Simulation summary

cubic ZnSe(110) covered by cubic AlAs(110); HSE06; valence band step from ZnSe to AlAs: 0.65 eV [measured: the interface of AlAs with ZnSe: valence band offset 0.2 eV (in size, (001) face, Se-rich interface)]
tetragonal InGaP2(100) [zincblende (110)] covered by cubic AlAs(110), fit 2; r2SCAN+rVV10 with HSE06 band edges (remark: not checked against measurements); valence band step from InGaP2 to AlAs: -0.22 eV; conduction band step from InGaP2 to AlAs: -0.02 eV
t-ZrO2(001) covered by hexagonal Nb5N6(10-10); r2SCAN+rVV10 with HSE06 band edges (remark: this method failed a lab check: a barrier's change between two metals on one substrate); Schottky barrier to the conduction band: 1.05 eV; Schottky barrier to the valence band: 4.64 eV
PtTe2/BiOCl monolayer; r2SCAN+rVV10 with HSE06 band edges (remark: this method failed a lab check: a barrier's change between two contacts, against spectra); Schottky barrier to the valence band: 3.675 eV
I-42d CuInTe2(001) on F-43m AgI(100), fit 2; r2SCAN+rVV10 with dielectric-dependent hybrid r2SCAN band edges (remark: not checked against measurements); valence band step from AgI to CuInTe2: 1.04 eV; conduction band step from AgI to CuInTe2: -1.15 eV
Zn contact to CdTe(001); r²SCAN; interfacial energy γ: 0.38 J/m2
Ir(001) on B-ended MoB2(0001) (rhombohedral MoB2 structure); r2SCAN+rVV10; interfacial cleavage energy: 5.01 J/m2; interfacial work of adhesion (bounded above by 2γ of the metal): 5.01 J/m2; wetting angle θ: 66 degrees; interfacial separation: 1.89 Å
orthorhombic SrCaSi(001) with a cubic ScPt3(111) overlayer; r2SCAN+rVV10; d_min (film–substrate): 2.37 Å; interface dipole potential: 2.68 eV
WB2 contact to In2AsP(001); r2SCAN with HSE06 band edges (remark: this method failed its lab check); Schottky barrier to the conduction band: -0.25 eV; Schottky barrier to the valence band: 1.00 eV
cubic pyrochlore Ca2Ta2O7(110) covered by cubic BaSnO3(110); r2SCAN+rVV10 with HSE06 band edges; valence band step from Ca2Ta2O7 to BaSnO3: -1.56 eV; conduction band step from Ca2Ta2O7 to BaSnO3: -2.69 eV
Er3Si5(11-21)/Si(001) contact with Ge dopant atoms on interfacial Si sites, impurity sheet density 1.69×10¹⁴ cm⁻²; HSE06 (remark: an idealized interface; the same calculation in r2SCAN failed its lab check); energy on the substitutional site in the interior of Si relative to the main interface site: 0.24 eV; energy change on moving the impurity from the main interface site to a substitutional site in the third atomic layer of Si: 0.21 eV; total energy with the impurity replacing Si in the first atomic layer of Si minus that with it at the main interface site: 0.01 eV; ΔE vs. main interface site (Si site, 3rd atomic layer of Er3Si5): 0.00 eV; E_rel (Si site, Er3Si5 interior, main interface site = 0): 0.19 eV
Cmcm Ta3N5(001) on R-3m RbErS2(0001); r2SCAN+rVV10; work of separation (WoS): 0.25 J/m2; d_min (film–substrate): 2.94 Å; interface dipole potential: 1.34 eV
P-3m1 PtSe2(0001) on Fm-3m Xe(111); r2SCAN+rVV10 (remark: this method failed a lab check: work of separation); work of separation (WoS): 0.16 J/m2
Rh(111) on top of ilmenite-structured ZnTiO3(0001); r2SCAN+rVV10; interfacial separation: 1.96 Å
wurtzite-stannite Cu2HgSiS4(110) covered by body-centered cubic W(100); r2SCAN+rVV10 with HSE06 band edges (remark: this method failed a lab check: a barrier's change between two metals on one substrate); Schottky barrier to the conduction band: 0.28 eV; Schottky barrier to the valence band: 1.36 eV
trigonal AlPO4(10-10) with a cubic ZrO2(110) overlayer; r2SCAN+rVV10; d_min (film–substrate): 1.54 Å